Computed values

Calculations on garnet-type Sr3Y2Ge3O12 (T = 600 K) with r²SCAN yield a lattice thermal conductivity of 2.3 W/(m K), an isotopically pure lattice thermal conductivity of 2.5 W/(m K), a lattice thermal conductivity in 100 nm grains of 2.0 W/(m K), a lattice thermal diffusivity of 0.83 mm²/s, an isochoric heat capacity of 2.73 MJ/(m³ K) and a heat capacity weighted anharmonic linewidth percent of frequency of 3.3.
With r²SCAN, we obtain for LiLuW2O8 (space group P2/c, monoclinic) (T = 300 K) a lattice thermal conductivity of 2.4 W/(m K), an isotopically pure lattice thermal conductivity of 2.4 W/(m K), a lattice thermal conductivity in 100 nm grains of 2.0 W/(m K), a lattice thermal diffusivity of 0.94 mm²/s, an isochoric heat capacity of 2.58 MJ/(m³ K) and a heat capacity weighted anharmonic linewidth percent of frequency of 3.1.
Calculations on NaSrP (space group P-62m) (at 300 K) with r2SCAN+rVV10 yield a lattice thermal conductivity (a) of 3.0 W/(m K), a lattice thermal conductivity (b) of 3.0 W/(m K) and a lattice thermal conductivity (c) of 3.8 W/(m K).
With r2SCAN+U, we obtain for Rb4Fe2O5 (space group C2/c) (at 300 K) a lattice thermal conductivity (a) of 0.90 W/(m K), a lattice thermal conductivity (b) of 0.74 W/(m K) and a lattice thermal conductivity (c) of 1.0 W/(m K).
With r2SCAN+U, we obtain for Ba4Mn3O10 (space group Cmce, orthorhombic) (T = 300 K) a lattice thermal conductivity (a) of 4.0 W/(m K), a lattice thermal conductivity (b) of 2.2 W/(m K) and a lattice thermal conductivity (c) of 2.9 W/(m K).
With r²SCAN, we obtain for BaSn3O4 (space group P-62c, hexagonal) (T = 600 K) a lattice thermal conductivity of 1.8 W/(m K), an isotopically pure lattice thermal conductivity of 1.8 W/(m K), a lattice thermal conductivity in 100 nm grains of 1.4 W/(m K), a lattice thermal diffusivity of 0.89 mm²/s, an isochoric heat capacity of 2.03 MJ/(m³ K) and a heat capacity weighted anharmonic linewidth percent of frequency of 6.0.
Calculations on FeTi4(PO4)6 (space group P-1, triclinic) (T = 600 K) with r2SCAN+U yield a lattice thermal conductivity (a) of 1.6 W/(m K), a lattice thermal conductivity (b) of 1.6 W/(m K) and a lattice thermal conductivity (c) of 1.5 W/(m K).
Calculations on PtSnS4 (space group P2/m, monoclinic) (T = 600 K) with r2SCAN+rVV10 yield a lattice thermal conductivity of 12 W/(m K), an isotopically pure lattice thermal conductivity of 13 W/(m K), a lattice thermal conductivity in 100 nm grains of 7.6 W/(m K), a lattice thermal diffusivity of 6.4 mm²/s, an isochoric heat capacity of 1.92 MJ/(m³ K) and a heat capacity weighted anharmonic linewidth percent of frequency of 1.6.
Calculations on AlSiAsS (space group P3m1, trigonal) (T = 300 K) with r2SCAN+rVV10 yield a lattice thermal conductivity of 33 W/(m K), an isotopically pure lattice thermal conductivity of 33 W/(m K), a lattice thermal conductivity in 100 nm grains of 13 W/(m K), a lattice thermal diffusivity of 21 mm²/s, an isochoric heat capacity of 1.56 MJ/(m³ K) and a heat capacity weighted anharmonic linewidth percent of frequency of 0.51.
With r²SCAN, we obtain for ZnSi64 (space group P-43m, cubic) (T = 600 K) a lattice thermal conductivity of 15 W/(m K), an isotopically pure lattice thermal conductivity of 15 W/(m K), a lattice thermal conductivity in 100 nm grains of 8.7 W/(m K), a lattice thermal diffusivity of 7.8 mm²/s, an isochoric heat capacity of 1.95 MJ/(m³ K) and a heat capacity weighted anharmonic linewidth percent of frequency of 0.97.
With r2SCAN+rVV10, we obtain for CsGdSiS4 (space group P212121, orthorhombic) (T = 300 K) a lattice thermal conductivity (a) of 0.99 W/(m K), a lattice thermal conductivity (b) of 1.5 W/(m K) and a lattice thermal conductivity (c) of 0.53 W/(m K).
With r²SCAN, we obtain for SrYAgSe2S (space group Cmcm, orthorhombic) (T = 300 K) a lattice thermal conductivity of 1.6 W/(m K), an isotopically pure lattice thermal conductivity of 1.6 W/(m K), a lattice thermal conductivity in 100 nm grains of 1.2 W/(m K), a lattice thermal diffusivity of 0.98 mm²/s, an isochoric heat capacity of 1.61 MJ/(m³ K) and a heat capacity weighted anharmonic linewidth percent of frequency of 2.8.